Computed values

Within SevenNet-l3i5 (machine-learned potential), the (100) facet of rutile titanium(IV) oxide in P42/mnm, no. 136 (6.9 Å thick) is found to have a surface formation energy of 0.74 J/m2. When TiO2 (rutile, P42/mnm) is measured, the mean surface energy is 2.2 J/m² (calorimetry).

Within r2SCAN, the (110) facet of TaNbC2 in P4/mmm, no. 123 (6.7 Å thick) (remark: doubtful: it includes the strain energy of another functional's geometry) is found to have a surface formation energy of 1.54 J/m2.